According to DFT-LDA, MgScSi₆ (#123) has a density of states within about 0.2 eV of the Fermi level of 0.359 states/eV per atom.
At the HSE12 level, MnFe₃PtNi (#25) shows a density of states within about 0.2 eV of the Fermi level of 0.218 states/eV per atom, a spin polarisation near the Fermi level of -17.81 % and a largest spin moment on one atom of 3.772 μB.